| Crystal | Symmetry | Case | Method | Result |
|---|---|---|---|---|
| orthorhombic HfO8Ti2Zr | Pmmm | - | GGA-PBE | maximum first-shell bond length around oxygen 2.126 Å |
| monoclinic ordered Mg0.25Zn0.75O | Cm | +3% (001) biaxial strain | GGA-PBE | maximum first-shell bond length around oxygen 2.038 Å; perpendicular strain ε⊥ along the (001) normal -3.333 % |
| gamma-O2Te | - | -0.75% (001) biaxial strain | GGA-PBE | maximum first-shell bond length around oxygen 2.101 Å; perpendicular strain ε⊥ along the (001) normal 0.390 % |
| monoclinic ordered Ge0.5Si0.5O2 | Cc | -1% (100) biaxial strain | r2SCAN meta-GGA | maximum first-shell bond length around oxygen 1.744 Å |
| LaLuY2O6 | Pm | -2% uniaxial strain along [010] | r2SCAN meta-GGA | maximum first-shell bond length around oxygen 3.077 Å; average transverse strain 1.001 % |
| orthorhombic Ba2O6TiZr | Pmm2 | - | GGA-PBE | maximum first-shell bond length around oxygen 2.141 Å |
| YScO3 | P2/m | +1% biaxial strain in the (001) plane | GGA-PBE | maximum first-shell bond length around oxygen 2.897 Å; perpendicular strain ε⊥ along the (001) normal -1.014 % |
| orthorhombic CaO6SrTi2 | Cmcm | -1% (001) biaxial strain | GGA-PBE | maximum first-shell bond length around oxygen 1.991 Å; perpendicular strain ε⊥ along the (001) normal 0.782 % |
| orthorhombic GeO8SiSn2 | Cmm2 | - | GGA-PBE | maximum first-shell bond length around oxygen 2.074 Å |
| ZrMo2O8 | C2/c | -1.5% biaxial strain in the (010) plane | GGA-PBE | maximum first-shell bond length around oxygen 2.414 Å; perpendicular strain ε⊥ along the (010) normal 2.329 % |
| orthorhombic O5Ta2 | Cmmm | -0.8% (001) biaxial strain | DFT-LDA | maximum first-shell bond length around oxygen 2.161 Å; perpendicular strain ε⊥ along the (001) normal 0.094 % |
| orthorhombic perovskite BaO3Ti | - | +3% (001) biaxial strain | DFT-LDA | maximum first-shell bond length around oxygen 2.142 Å; perpendicular strain ε⊥ along the (001) normal -1.385 % |
| monoclinic Al4O7Sr | C2/c | -2.4% [100] uniaxial strain | GGA-PBEsol | maximum first-shell bond length around oxygen 1.813 Å; average transverse strain 0.660 % |
| monoclinic Cd2MgO4Zn | Pm | +2.4% (001) biaxial strain | GGA-PBEsol | maximum first-shell bond length around oxygen 2.228 Å; perpendicular strain ε⊥ along the (001) normal -2.684 % |
| monoclinic ordered W0.5Mo0.5O3 | P21/m | +2% (001) biaxial strain | rev-vdW-DF2 | maximum first-shell bond length around oxygen 2.121 Å; perpendicular strain ε⊥ along the (001) normal -2.874 % |
| monoclinic CdCu3O4 | Pm | at 5 gigapascals | GGA-PBEsol | maximum first-shell bond length around oxygen 2.160 Å; volume change -3.659 % |
| orthorhombic BaO6PbZr2 | Amm2 | - | GGA-PBEsol | maximum first-shell bond length around oxygen 2.189 Å |
| CuSnO2 | Imma | -1% biaxial strain in the (100) plane | GGA-PBEsol | maximum first-shell bond length around oxygen 1.927 Å; perpendicular strain ε⊥ along the (100) normal 0.363 % |
| γ-O7Si2Y2 | - | -2.25% (001) biaxial strain | GGA-PBEsol | maximum first-shell bond length around oxygen 1.642 Å; perpendicular strain ε⊥ along the (001) normal 2.368 % |
| AlTaO4 | Cmc21 | +3% uniaxial strain along [001] | GGA-PBE | maximum first-shell bond length around oxygen 2.008 Å; average transverse strain -0.657 % |
| monoclinic GeO6SiZr | P2 | at 5 gigapascals | r2SCAN meta-GGA | maximum first-shell bond length around oxygen 1.934 Å; volume change -4.931 % |
| orthorhombic N2OSi2 | Cmc21 | +3% (100) biaxial strain | GGA-PBEsol | maximum first-shell bond length around oxygen 1.631 Å; perpendicular strain ε⊥ along the (100) normal -1.464 % |
| theta-Al2O3 | - | at 5 gigapascals | GGA-PBEsol | maximum first-shell bond length around oxygen 1.984 Å; volume change -2.491 % |
| monoclinic ordered W0.25Mo0.75O3 | Pm | -1% [100] uniaxial strain | rVV10 | maximum first-shell bond length around oxygen 1.965 Å; average transverse strain 0.325 % |